{"formula": "GaAlPSb", "sg": "P-4m2, tetragonal", "xc": "DFT-r2SCAN", "aggregate shear-wave velocity V_S [km/s]": 3.153, "elastic-constant Debye temperature T_D [K]": 358.6}